DFT results

formula  case  functional  remark  decadic logarithm of the ZPVE-corrected rate constant of the reverse reaction in s⁻¹ at 125 °C  decadic logarithm of the ZPVE-corrected rate constant of the reverse reaction in s⁻¹ at 400 °C
vacant N site close to the coherent, pseudomorphic Al0.25Ga0.75N/GaN(0001) interface  6.2 Å into the GaN from interface 2, the N face, (000-1), of GaN against Al0.25Ga0.75N, total charge +1, reaction: the N vacancy + H2 → 2 H on its cations  HSE06 + transition-state theory with a kT/h prefactor  one path at one site in one model; not checked against measurements  -11.0  -1.0